DFT results

At the r2SCAN with independent particles and HSE06's gap, at 589 nm level, the scandium gallium oxide ScGaO3 (P63cm) shows a Δn at 589 nm (for hν < direct Eg) of 0.021 and a refractive index at 589 nm (for photon energies below the direct gap) of 2.00.